Relaxed structures from a DFT study of N on C's site next to P on C's site in SiC (P63mc)

They can include metastable forms and reference structures, such as a clean host or a free molecule. Learned potentials proposed many of the starting structures, and made any amorphous part.

A periodic cell (C198NPSi200, charge +2), relaxed in HSE06:
400
Lattice="15.3642 0 0 -7.6821 13.3058 0 0 0 20.1129" pbc="T T T"
Si 4.609 2.651 0.003
Si 10.756 2.661 -0.002
Si 13.826 2.661 -0.002
Si -3.073 5.321 -0.002
Si -0.006 5.317 -0.001
Si 9.224 5.317 -0.001
Si -6.143 10.647 -0.002
Si -0.004 10.647 -0.002
Si -4.609 13.304 -0.002
Si -1.538 13.304 -0.002
C 0.011 0.012 1.881
C 3.075 -0.001 1.884
C 6.143 -0.001 1.884
C 9.206 0.012 1.881
C 12.291 0.006 1.885
C 1.534 2.647 1.879
C 7.684 2.647 1.879
C -1.536 2.662 1.884
C 4.609 2.658 1.886
C 10.754 2.662 1.884
C -3.073 5.324 1.884
C -0.003 5.321 1.884
C 3.061 5.285 1.869
C 6.157 5.285 1.869
C 9.221 5.321 1.884
C -4.593 7.988 1.881
C -1.553 7.988 1.881
C 1.483 7.986 1.884
P 4.609 7.969 1.853
C 7.735 7.986 1.884
C -6.144 10.646 1.885
C -3.073 10.647 1.884
C -0.003 10.646 1.885
C 3.045 10.687 1.881
C 6.173 10.687 1.881
Si -0.002 1.775 2.516
Si 3.071 1.766 2.518
Si 6.146 1.766 2.518
Si 9.219 1.775 2.516
Si 12.291 1.781 2.516
Si -1.543 4.432 2.516
Si 1.512 4.398 2.513
Si 4.609 4.416 2.531
Si 7.706 4.398 2.513
Si 10.761 4.432 2.516
Si -3.073 7.096 2.517
Si -0.047 7.097 2.519
Si 9.265 7.097 2.519
Si -4.604 9.761 2.517
Si -1.542 9.761 2.517
Si 1.522 9.767 2.53
Si 7.695 9.767 2.53
Si -6.142 12.422 2.517
Si -3.073 12.418 2.516
Si -0.005 12.422 2.517
Si 3.052 12.458 2.516
Si 6.166 12.458 2.516
Si 2.858 6.981 2.604
Si 6.359 6.981 2.603
Si 4.609 9.999 2.591
C 0 1.775 4.406
C 3.073 1.774 4.407
C 6.145 1.774 4.407
C 9.218 1.775 4.406
C 12.291 1.776 4.405
C -1.538 4.435 4.405
C 1.536 4.432 4.402
C 4.609 4.438 4.414
C 7.682 4.432 4.402
C 10.755 4.435 4.405
C -3.073 7.096 4.407
C -0.008 7.097 4.408
C 3.046 7.08 4.446
C 6.172 7.08 4.446
C 9.225 7.097 4.408
C -4.609 9.758 4.407
C -1.538 9.758 4.407
C 1.537 9.757 4.416
C 4.609 9.783 4.438
C 7.681 9.757 4.416
C -6.146 12.419 4.407
C -3.073 12.419 4.406
C -0.001 12.419 4.407
C 3.069 12.424 4.407
C 6.148 12.424 4.407
Si 0.004 0.004 5.034
Si 9.214 0.004 5.034
Si 12.291 0.006 5.033
Si -1.537 2.662 5.031
Si 1.535 2.655 5.033
Si 4.609 2.654 5.035
Si 7.682 2.655 5.033
Si 10.755 2.662 5.031
Si -3.073 5.323 5.032
Si -0.005 5.321 5.032
Si 9.223 5.321 5.032
Si -4.603 7.986 5.035
Si -1.543 7.986 5.035
Si 4.609 7.983 5.027
Si -6.14 10.648 5.035
Si -3.073 10.646 5.032
Si -0.006 10.648 5.035
Si -4.608 13.304 5.032
Si -1.538 13.304 5.032
Si 3.066 5.302 5.058
Si 6.152 5.302 5.058
Si 1.513 7.989 5.058
Si 7.704 7.989 5.058
Si 3.058 10.66 5.054
Si 6.159 10.66 5.054
C 0 0.001 6.916
C 3.073 0 6.915
C 6.145 0 6.915
C 9.217 0.001 6.916
C 12.291 0.001 6.915
C -1.537 2.661 6.914
C 1.536 2.661 6.915
C 4.609 2.66 6.917
C 7.681 2.661 6.915
C 10.754 2.661 6.914
C -3.073 5.322 6.914
C 0 5.322 6.914
C 3.071 5.317 6.928
C 6.146 5.317 6.928
C 9.218 5.322 6.914
C -4.609 7.984 6.917
C -1.538 7.984 6.917
C 1.53 7.985 6.929
C 4.609 7.983 6.908
C 7.687 7.985 6.928
C -6.145 10.646 6.917
C -3.073 10.645 6.915
C -0.002 10.646 6.917
C 3.069 10.648 6.926
C 6.149 10.648 6.926
Si 1.537 0.887 7.546
Si 4.609 0.885 7.547
Si 7.681 0.887 7.546
Si 10.754 0.888 7.546
Si 13.828 0.888 7.546
Si -0.001 3.547 7.546
Si 9.219 3.547 7.546
Si 12.291 3.548 7.545
Si -1.538 6.209 7.546
Si 4.609 6.207 7.55
Si 10.756 6.209 7.546
Si -3.073 8.872 7.547
Si 3.07 8.872 7.549
Si 6.147 8.872 7.549
Si -4.608 11.533 7.547
Si -1.539 11.533 7.547
Si 3.072 3.542 7.553
Si 6.146 3.542 7.553
Si 1.532 6.207 7.552
Si 7.686 6.207 7.552
Si -0.006 8.874 7.553
Si 9.224 8.874 7.553
Si 1.531 11.535 7.552
Si 4.609 11.536 7.551
Si 7.686 11.535 7.552
C 1.536 0.887 9.436
C 4.609 0.887 9.436
C 7.681 0.887 9.436
C 10.754 0.887 9.435
C 13.828 0.887 9.435
C 0 3.548 9.435
C 3.073 3.546 9.44
C 6.145 3.546 9.44
C 9.218 3.548 9.435
C 12.291 3.548 9.435
C -1.537 6.209 9.435
C 1.535 6.209 9.439
C 4.609 6.21 9.437
C 7.682 6.209 9.439
C 10.754 6.209 9.435
C -3.073 8.871 9.436
C -0.002 8.872 9.44
C 3.073 8.87 9.437
C 6.144 8.87 9.437
C 9.219 8.872 9.44
C -4.609 11.532 9.436
C -1.537 11.532 9.436
C 1.535 11.533 9.439
C 4.609 11.533 9.438
C 7.683 11.533 9.439
Si 0 0.002 10.057
Si 3.073 0 10.057
Si 6.145 0 10.057
Si 9.218 0.002 10.057
Si 12.291 0.002 10.056
Si -1.537 2.661 10.056
Si 1.535 2.66 10.058
Si 4.609 2.659 10.059
Si 7.683 2.66 10.058
Si 10.755 2.661 10.056
Si -3.073 5.322 10.056
Si -0.002 5.321 10.057
Si 3.072 5.321 10.057
Si 6.146 5.321 10.057
Si 9.22 5.321 10.057
Si -4.608 7.983 10.057
Si -1.538 7.983 10.057
Si 1.535 7.984 10.057
Si 4.609 7.984 10.058
Si 7.683 7.984 10.057
Si -6.144 10.646 10.059
Si -3.073 10.645 10.057
Si -0.002 10.646 10.059
Si 3.072 10.646 10.057
Si 6.145 10.646 10.057
C 0 0.001 11.942
C 3.072 0 11.942
C 6.145 0 11.942
C 9.218 0.001 11.942
C 12.291 0.002 11.941
C -1.537 2.661 11.942
C 1.536 2.661 11.944
C 4.609 2.66 11.945
C 7.682 2.661 11.944
C 10.755 2.661 11.942
C -3.073 5.322 11.942
C -0.001 5.321 11.943
C 3.072 5.322 11.944
C 6.145 5.322 11.944
C 9.219 5.321 11.942
C -4.609 7.984 11.942
C -1.538 7.984 11.942
C 1.536 7.983 11.943
C 4.609 7.983 11.944
C 7.682 7.983 11.943
C -6.145 10.646 11.943
C -3.073 10.645 11.942
C -0.001 10.646 11.943
C 3.073 10.645 11.943
C 6.145 10.645 11.943
Si -0.001 1.775 12.569
Si 3.072 1.773 12.569
Si 6.146 1.773 12.569
Si 9.219 1.775 12.569
Si 12.291 1.775 12.569
Si -1.538 4.435 12.569
Si 1.535 4.435 12.567
Si 4.609 4.434 12.566
Si 7.683 4.435 12.567
Si 10.756 4.435 12.569
Si -3.073 7.096 12.568
Si -0.003 7.096 12.565
Si 3.072 7.096 12.566
Si 6.146 7.096 12.565
Si 9.221 7.096 12.565
Si -4.609 9.758 12.568
Si -1.538 9.758 12.569
Si 1.534 9.759 12.566
Si 4.609 9.757 12.567
Si 7.683 9.759 12.566
Si -6.146 12.42 12.569
Si -3.073 12.419 12.569
Si -0.001 12.42 12.569
Si 3.072 12.422 12.566
Si 6.145 12.422 12.566
C -0.001 1.775 14.462
C 3.072 1.774 14.462
C 6.146 1.774 14.462
C 9.218 1.775 14.462
C 12.291 1.775 14.462
C -1.537 4.435 14.462
C 1.535 4.435 14.464
C 4.609 4.434 14.463
C 7.682 4.435 14.464
C 10.755 4.435 14.462
C -3.073 7.096 14.461
C -0.004 7.095 14.457
C 3.072 7.096 14.464
C 6.146 7.096 14.464
C 9.222 7.095 14.457
C -4.609 9.758 14.461
C -1.537 9.758 14.461
C 1.535 9.758 14.459
C 4.609 9.755 14.466
C 7.683 9.758 14.459
C -6.146 12.419 14.462
C -3.073 12.419 14.461
C 0 12.419 14.462
C 3.073 12.422 14.458
C 6.145 12.422 14.458
Si 0 0.001 15.078
Si 9.217 0.001 15.078
Si 12.291 0.003 15.078
Si -1.537 2.661 15.08
Si 1.535 2.659 15.078
Si 4.609 2.656 15.075
Si 7.682 2.659 15.078
Si 10.755 2.661 15.08
Si -3.073 5.323 15.08
Si -0.004 5.322 15.077
Si 3.071 5.32 15.067
Si 6.147 5.32 15.067
Si 9.221 5.322 15.077
Si -4.607 7.984 15.077
Si -1.539 7.984 15.077
Si 1.527 7.984 15.065
Si 4.609 7.981 15.07
Si 7.69 7.984 15.065
Si -6.144 10.646 15.077
Si -3.073 10.645 15.079
Si -0.003 10.646 15.077
Si 3.069 10.651 15.068
Si 6.148 10.651 15.068
Si -4.609 13.304 15.079
Si -1.537 13.304 15.079
C 0 0.002 16.968
C 3.073 0 16.968
C 6.145 0 16.968
C 9.218 0.002 16.968
C 12.291 0.002 16.967
C -1.537 2.662 16.969
C 1.536 2.661 16.969
C 4.609 2.659 16.966
C 7.682 2.661 16.969
C 10.754 2.662 16.969
C -3.073 5.322 16.969
C -0.001 5.322 16.968
C 3.071 5.319 16.974
C 6.147 5.319 16.974
C 9.218 5.322 16.968
C -4.608 7.983 16.967
C -1.539 7.983 16.967
C 1.525 7.981 16.953
C 4.609 7.977 16.994
C 7.693 7.981 16.953
C -6.145 10.645 16.967
C -3.073 10.645 16.968
C -0.002 10.645 16.967
C 3.07 10.654 16.955
C 6.147 10.654 16.955
Si 4.609 6.183 17.525
Si 3.04 8.888 17.549
Si 6.177 8.888 17.549
Si 1.537 0.885 17.592
Si 4.609 0.882 17.594
Si 7.68 0.885 17.592
Si 10.754 0.888 17.595
Si 13.828 0.889 17.595
Si -0.002 3.547 17.594
Si 3.072 3.535 17.586
Si 6.146 3.535 17.586
Si 9.22 3.547 17.594
Si 12.291 3.549 17.596
Si -1.539 6.211 17.594
Si 1.527 6.213 17.582
Si 7.691 6.213 17.582
Si 10.757 6.211 17.594
Si -3.073 8.872 17.593
Si -0.01 8.874 17.59
Si 9.228 8.874 17.589
Si -4.608 11.532 17.595
Si -1.539 11.532 17.595
Si 1.53 11.537 17.59
Si 4.609 11.536 17.586
Si 7.687 11.537 17.59
N 4.609 6.185 19.43
C 3.046 8.87 19.44
C 6.172 8.87 19.44
C 1.541 0.89 19.485
C 4.609 0.888 19.488
C 7.677 0.89 19.485
C 10.753 0.888 19.489
C 13.828 0.888 19.489
C 0.002 3.549 19.489
C 9.215 3.549 19.488
C 12.291 3.549 19.49
C 3.085 3.558 19.483
C 6.132 3.559 19.483
C -1.533 6.211 19.488
C 1.553 6.214 19.482
C 7.665 6.214 19.482
C 10.751 6.211 19.488
C -3.073 8.873 19.486
C -0.004 8.871 19.486
C 9.222 8.871 19.486
C -4.61 11.532 19.489
C -1.537 11.532 19.489
C 1.535 11.531 19.486
C 4.609 11.531 19.484
C 7.683 11.531 19.486
Si 4.609 7.991 19.819
Si 0.002 0.005 20.108
Si 9.216 0.005 20.108
Si 12.291 0.007 20.11
Si 1.531 2.658 20.109
Si 7.686 2.658 20.109
Si 3.041 5.302 20.106
Si 6.177 5.302 20.106
Si -4.603 7.985 20.109
Si -1.544 7.985 20.109
Si 1.516 7.984 20.106
Si 7.702 7.984 20.106
Si -3.073 10.646 20.111
Si 3.072 10.66 20.102
Si 6.145 10.66 20.102

A periodic cell (C198NPSi200, charge +1, net moment 1 μB), relaxed in HSE06:
400
Lattice="15.3642 0 0 -7.6821 13.3058 0 0 0 20.1129" pbc="T T T"
Si 3.073 0 -0.002
Si 6.146 0 -0.002
Si 4.609 2.662 -0.001
Si 3.074 5.323 -0.001
Si 6.145 5.323 -0.001
Si 1.538 7.984 -0.002
Si 4.609 7.984 -0.001
Si 7.681 7.984 -0.001
Si -6.146 10.644 -0.002
Si 3.073 10.644 -0.002
Si 6.146 10.644 -0.002
C 3.073 0.001 1.885
C 6.146 0.001 1.884
C -1.534 2.661 1.881
C 1.539 2.663 1.882
C 4.609 2.662 1.886
C 7.68 2.662 1.882
C 10.754 2.66 1.882
C -3.072 5.324 1.881
C 0.002 5.324 1.883
C 3.074 5.323 1.886
C 6.145 5.323 1.886
C 9.217 5.324 1.882
C -4.611 7.986 1.88
C -1.534 7.986 1.881
C 1.537 7.984 1.886
C 4.609 7.984 1.886
C 7.682 7.984 1.885
C -6.146 10.644 1.884
C -3.073 10.645 1.883
C 0.001 10.645 1.884
C 3.073 10.644 1.885
C 6.146 10.644 1.885
C -7.681 13.303 1.881
C 1.536 13.303 1.881
C 4.61 13.304 1.883
Si 0.007 1.77 2.499
Si 3.074 1.775 2.511
Si 6.145 1.774 2.511
Si 9.213 1.771 2.5
Si 12.293 1.772 2.502
Si -1.534 4.437 2.5
Si 1.538 4.436 2.51
Si 4.61 4.436 2.513
Si 7.681 4.436 2.511
Si 10.753 4.437 2.5
Si -3.073 7.104 2.499
Si 0.001 7.098 2.509
Si 3.074 7.097 2.513
Si 6.146 7.097 2.513
Si 9.218 7.097 2.51
Si -4.609 9.759 2.509
Si -1.536 9.76 2.509
Si 1.537 9.758 2.512
Si 4.61 9.757 2.513
Si 7.682 9.758 2.512
Si -6.144 12.417 2.509
Si -3.072 12.419 2.51
Si -0.001 12.418 2.51
Si 3.072 12.418 2.509
Si 6.146 12.417 2.509
C 0.014 1.766 4.389
C 3.073 1.775 4.408
C 6.143 1.774 4.405
C 9.208 1.768 4.389
C 12.295 1.774 4.398
C -1.534 4.437 4.395
C 1.537 4.435 4.407
C 4.61 4.436 4.406
C 7.682 4.435 4.405
C 10.754 4.437 4.393
C -3.072 7.111 4.387
C 0 7.098 4.406
C 3.073 7.097 4.406
C 6.146 7.097 4.406
C 9.219 7.097 4.405
C -4.609 9.76 4.402
C -1.536 9.761 4.402
C 1.536 9.758 4.405
C 4.61 9.758 4.406
C 7.683 9.758 4.405
C -6.143 12.417 4.401
C -3.072 12.419 4.402
C -0.002 12.418 4.403
C 3.072 12.419 4.403
C 6.146 12.418 4.403
Si 6.145 0 5.023
Si -1.514 2.652 4.983
Si 1.539 2.661 5.02
Si 4.609 2.662 5.025
Si 7.678 2.66 5.021
Si 10.739 2.652 4.984
Si -3.074 5.344 4.98
Si 0.001 5.325 5.015
Si 3.076 5.323 5.024
Si 6.146 5.323 5.025
Si 9.218 5.324 5.021
Si -4.61 7.989 5.019
Si -1.536 7.991 5.017
Si 1.539 7.986 5.023
Si 4.61 7.984 5.026
Si 7.682 7.984 5.025
Si -6.145 10.644 5.023
Si -3.073 10.647 5.022
Si 0 10.646 5.022
Si 3.074 10.644 5.024
Si 6.146 10.643 5.025
Si -7.677 13.299 5.017
Si -4.607 13.304 5.021
Si 1.533 13.303 5.019
Si 4.609 13.303 5.018
C 3.076 -0.001 6.906
C 6.144 0 6.911
C 12.29 0.001 6.909
C 10.735 2.649 6.868
C -1.502 2.651 6.88
C 1.533 2.662 6.925
C 4.606 2.661 6.914
C 7.679 2.659 6.911
C -0.001 5.325 6.922
C 3.073 5.321 6.914
C 6.146 5.322 6.913
C 9.221 5.322 6.916
C -3.073 5.351 6.865
C -4.608 7.988 6.908
C -1.537 7.99 6.907
C 1.537 7.985 6.912
C 4.61 7.983 6.913
C 7.683 7.983 6.913
C -6.144 10.645 6.91
C -3.073 10.647 6.91
C -0.001 10.646 6.91
C 3.073 10.645 6.913
C 6.147 10.645 6.913
C -7.677 13.301 6.904
C 1.532 13.304 6.908
Si 12.292 3.552 7.305
Si 1.542 0.875 7.534
Si 4.609 0.886 7.54
Si 7.678 0.885 7.54
Si 10.748 0.879 7.531
Si 13.835 0.869 7.527
Si 3.077 3.55 7.547
Si 6.142 3.549 7.54
Si 9.212 3.546 7.533
Si 0.013 3.56 7.505
Si -1.54 6.225 7.526
Si 1.546 6.216 7.537
Si 4.611 6.211 7.542
Si 7.68 6.211 7.542
Si 10.751 6.22 7.531
Si -3.074 8.877 7.538
Si 0.002 8.877 7.538
Si 3.076 8.872 7.541
Si 6.146 8.87 7.542
Si 9.217 8.874 7.54
Si -4.609 11.532 7.54
Si -1.537 11.533 7.541
Si 1.535 11.529 7.539
Si 4.61 11.529 7.542
Si 7.685 11.526 7.544
C 10.728 0.845 9.432
C 13.847 0.826 9.41
C 1.543 0.878 9.419
C 4.608 0.888 9.433
C 7.676 0.883 9.434
C 3.049 3.543 9.44
C 6.126 3.549 9.433
C 9.186 3.545 9.434
N 0.069 3.594 9.398
C -1.511 6.244 9.427
C 1.538 6.202 9.429
C 4.607 6.207 9.434
C 7.681 6.208 9.435
C 10.736 6.249 9.432
C -3.071 8.875 9.433
C 0.009 8.881 9.431
C 3.073 8.866 9.433
C 6.144 8.867 9.434
C 9.211 8.88 9.432
C -4.61 11.531 9.433
C -1.537 11.532 9.434
C 1.532 11.518 9.432
C 4.609 11.526 9.434
C 7.69 11.519 9.436
P 12.386 3.516 9.463
Si 10.578 2.545 10.143
Si 1.541 2.618 10.087
Si 4.597 2.658 10.059
Si 7.646 2.656 10.06
Si 3.077 5.319 10.062
Si 6.142 5.323 10.058
Si 9.212 5.326 10.063
Si 0.011 5.356 10.053
Si -3.075 5.548 10.146
Si -4.624 8.019 10.061
Si -1.52 8.022 10.06
Si 1.54 7.988 10.058
Si 4.61 7.982 10.057
Si 7.68 7.985 10.057
Si -6.146 10.645 10.058
Si -0.001 10.647 10.057
Si 3.073 10.639 10.057
Si 6.149 10.641 10.057
Si -3.073 10.651 10.059
Si -7.66 13.289 10.068
Si -4.602 13.303 10.056
Si -1.543 13.304 10.059
Si 1.513 13.275 10.06
Si 4.608 13.295 10.059
Si -1.19 2.461 10.207
C 3.071 0.003 11.942
C 6.143 -0.001 11.944
C 12.293 0.001 11.942
C 4.609 2.662 11.942
C 7.675 2.659 11.946
C 0 5.306 11.922
C 3.074 5.326 11.943
C 6.145 5.323 11.942
C 9.217 5.324 11.944
C -4.611 7.992 11.947
C -1.535 7.99 11.945
C 1.536 7.982 11.94
C 4.609 7.984 11.941
C 7.682 7.984 11.942
C -6.144 10.644 11.943
C -3.073 10.647 11.944
C -0.001 10.645 11.942
C 3.072 10.644 11.942
C 6.145 10.643 11.942
C 1.53 13.301 11.947
C 10.727 2.648 11.987
C -1.525 2.664 12.013
C 1.547 2.675 11.953
C -3.075 5.357 11.989
C 7.686 13.294 11.951
Si 0.023 1.762 12.581
Si 3.081 1.777 12.578
Si 6.14 1.772 12.576
Si 9.192 1.759 12.605
Si 12.287 1.768 12.587
Si -1.538 4.441 12.592
Si 1.549 4.436 12.581
Si 4.609 4.435 12.574
Si 7.677 4.435 12.576
Si 10.745 4.441 12.586
Si -3.076 7.129 12.607
Si 0.001 7.099 12.567
Si 3.076 7.099 12.572
Si 6.146 7.098 12.573
Si 9.216 7.102 12.576
Si -4.611 9.765 12.577
Si -1.535 9.765 12.577
Si 1.536 9.758 12.573
Si 4.61 9.757 12.572
Si 7.682 9.76 12.573
Si -6.144 12.413 12.579
Si -3.075 12.42 12.575
Si -0.005 12.415 12.578
Si 3.071 12.416 12.575
Si 6.15 12.413 12.577
C 0.01 1.767 14.475
C 3.074 1.773 14.466
C 6.143 1.774 14.466
C 9.209 1.769 14.482
C 12.29 1.771 14.471
C -1.534 4.439 14.472
C 1.535 4.436 14.466
C 4.608 4.435 14.464
C 7.682 4.435 14.465
C 10.755 4.435 14.469
C -3.074 7.107 14.483
C -0.001 7.093 14.458
C 3.073 7.097 14.462
C 6.146 7.096 14.463
C 9.219 7.097 14.465
C -4.61 9.76 14.467
C -1.536 9.759 14.466
C 1.535 9.757 14.463
C 4.609 9.757 14.462
C 7.682 9.758 14.464
C -6.143 12.417 14.468
C -3.073 12.419 14.465
C -0.002 12.418 14.467
C 3.071 12.418 14.465
C 6.145 12.419 14.467
Si 3.073 -0.001 15.089
Si 6.144 0 15.088
Si -1.531 2.657 15.087
Si 1.538 2.659 15.091
Si 4.608 2.661 15.088
Si 7.676 2.662 15.094
Si 10.753 2.659 15.092
Si -3.073 5.326 15.093
Si 0.002 5.324 15.093
Si 3.074 5.323 15.087
Si 6.145 5.323 15.086
Si 9.216 5.324 15.089
Si -4.613 7.99 15.095
Si -1.533 7.988 15.092
Si 1.537 7.983 15.084
Si 4.61 7.984 15.085
Si 7.681 7.985 15.086
Si -6.146 10.645 15.088
Si -3.073 10.646 15.088
Si 0 10.644 15.088
Si 3.073 10.643 15.085
Si 6.145 10.644 15.086
Si -7.679 13.303 15.092
Si 1.534 13.3 15.094
Si 4.609 13.302 15.091
C 3.073 0 16.973
C 6.145 0 16.972
C -1.536 2.661 16.972
C 1.539 2.662 16.975
C 4.609 2.662 16.972
C 7.68 2.662 16.976
C 10.754 2.661 16.974
C -3.073 5.323 16.974
C 0.001 5.323 16.974
C 3.073 5.323 16.971
C 6.145 5.323 16.971
C 9.218 5.323 16.972
C -4.611 7.985 16.976
C -1.534 7.985 16.974
C 1.536 7.983 16.969
C 4.609 7.983 16.97
C 7.681 7.984 16.971
C -6.146 10.644 16.973
C -3.073 10.645 16.972
C 0 10.644 16.972
C 3.073 10.644 16.97
C 6.145 10.644 16.971
C -7.682 13.303 16.975
C 1.536 13.304 16.975
C 4.609 13.304 16.974
Si 1.537 0.887 17.601
Si 4.609 0.887 17.601
Si 7.681 0.887 17.601
Si 10.755 0.886 17.601
Si 13.828 0.886 17.6
Si 0.001 3.548 17.6
Si 3.074 3.549 17.601
Si 6.144 3.549 17.602
Si 9.217 3.549 17.601
Si 12.292 3.548 17.6
Si -1.535 6.21 17.601
Si 1.538 6.21 17.6
Si 4.609 6.21 17.6
Si 7.681 6.21 17.6
Si 10.754 6.21 17.601
Si -3.073 8.872 17.601
Si 0.002 8.871 17.601
Si 3.073 8.87 17.598
Si 6.145 8.87 17.6
Si 9.216 8.872 17.602
Si -4.61 11.532 17.601
Si -1.536 11.532 17.6
Si 1.537 11.53 17.601
Si 4.609 11.53 17.6
Si 7.682 11.53 17.601
C 1.537 0.887 19.491
C 4.609 0.888 19.492
C 7.682 0.887 19.491
C 10.755 0.886 19.491
C 13.828 0.886 19.49
C 0.001 3.549 19.491
C 3.074 3.55 19.491
C 6.144 3.549 19.492
C 9.218 3.549 19.491
C 12.292 3.548 19.49
C -1.536 6.21 19.491
C 1.538 6.21 19.491
C 4.609 6.21 19.491
C 7.681 6.21 19.491
C 10.754 6.21 19.491
C -3.072 8.871 19.491
C 0.002 8.871 19.491
C 3.073 8.87 19.49
C 6.145 8.87 19.491
C 9.217 8.871 19.491
C -4.609 11.532 19.492
C -1.536 11.532 19.491
C 1.537 11.53 19.491
C 4.609 11.53 19.491
C 7.682 11.53 19.491
Si -1.535 2.661 20.107
Si 1.538 2.662 20.108
Si 7.68 2.662 20.109
Si 10.755 2.661 20.108
Si -3.073 5.323 20.107
Si 0.002 5.323 20.108
Si 9.217 5.323 20.109
Si -4.611 7.985 20.108
Si -1.535 7.985 20.108
Si -3.073 10.645 20.11
Si 0.001 10.645 20.111
Si -7.682 13.304 20.108
Si 1.536 13.304 20.108
Si 4.609 13.304 20.109
